PtCo2Pd (P4mm)
functional: r2SCAN
remark: doubtful: it relaxed to a cell whose proportions differ from the given one's by over 8%
calculated band gap: 0.0 eV

Bi2O2Se (I4/mmm), +1% axial strain in the [100] direction
functional: GAM
remark: doubtful: the gap is so narrow that the bands may be crossed or inverted
calculated band gap: 0.1 eV

Y2In2AlN5 (R-3m), [0001]–[11-20] shear strain: +4.5%
functional: r²SCAN+D3(BJ)
calculated band gap: 1.8 eV

ScPt2Si2 (I4/mmm)
functional: WC
calculated band gap: 0.0 eV

HgPO2I (P21/m)
functional: DD-r²SCANH
calculated band gap: 2.9 eV

ScGa2AlN4 (P-42m), -2.4% biaxial strain in the (100) plane, other dimensions held
functional: HSE06
calculated band gap: 4.1 eV

LiTiNO (P-6m2)
functional: HSE06
calculated band gap: 1.7 eV

TaMoN2 (P321)
functional: HSEsol+SOC
calculated band gap: 0.0 eV

PdPtH6 (R-3), -1.6% biaxial strain in the (10-10) plane
functional: HSE06
calculated band gap: 0.0 eV

GaAl2BN4 (I-4), -2% biaxial strain in the (001) plane
functional: HSE06
calculated band gap: 4.5 eV

ZrS2Br2 (C2/m), +2% biaxial strain in the (001) plane
functional: HSE06+D3
calculated band gap: 2.4 eV

Cu2AuBiSe4 (I-42m)
functional: optB88-vdW
calculated band gap: 0.0 eV